{"compound": "Mg2Sc3", "space_group": "P4/mmm, tetragonal", "method": "r²SCAN", "worst-axis ρ_0λ [×10⁻¹⁶ Ω m²]": 94.4}